First-principles data

PBE run on NdPt5 (space group P6/mmm, #191), -1% uniaxial strain along [0001] finished: average transverse strain = 0.320 %
PBE run on InSc3O6 (space group Cm, #8) finished: cell volume per atom = 12.6 Å³ per atom
r²SCAN run on W4N3 (space group I4/mmm, #139) finished: electronic DOS in a window of about ±0.2 eV centered on the Fermi energy = 0.665 states/eV per atom
PBE run on zinc-blende gallium mononitride (space group F-43m, #216), +1.5% uniaxial strain along [001] finished: theoretical density = 5.878 g cm⁻³, mean nearest-neighbor separation = 1.973 Å, minimum first-shell distance around Ga = 1.973 Å, maximum first-shell Ga–neighbour separation r_max = 1.973 Å, average transverse strain = -0.499 %; vs measured: unstrained GaN (zincblende, F-43m): density 6.095 g/cm³
PET-OMat-S (machine-learned potential) run on Pt2Ni2GeSi3 (space group P4mm, #99) (remark: without LO-TO splitting) finished: highest Γ-point phonon frequency = 425 cm^-1
PBE run on CsSnClI2 (space group P4/mmm, #123) finished: enthalpy of formation = -1.19 eV/atom
PW91 run on Ba2SrO3 (space group P-3m1, #164), at 2 GPa finished: cell volume per atom = 19.8 Å³ per atom
PBEsol run on Pd5CoGe3 (space group Amm2, #38) finished: enthalpy of formation = -0.48 eV/atom